{"formula": "Au₄H₄Se₃S", "sg": "Cm, no. 8", "xc": "rVV10", "remark": "doubtful: the cell and its end members may not have kept one structure", "alloy formation enthalpy from the Aem2 parent compounds AuHS and AuHSe [meV atom⁻¹]": 2.826}
{"formula": "Au4H4SeS3", "sg": "Cm", "xc": "rVV10", "remark": "doubtful: the cell and its end members may not have kept one structure", "alloy formation enthalpy from the Aem2 parent compounds AuHS and AuHSe [meV atom⁻¹]": 2.572}
{"formula": "Au2H2SeS", "sg": "Cm", "xc": "rVV10", "remark": "doubtful: the cell and its end members may not have kept one structure", "alloy formation enthalpy from the Aem2 parent compounds AuHS and AuHSe [meV atom⁻¹]": 1.765}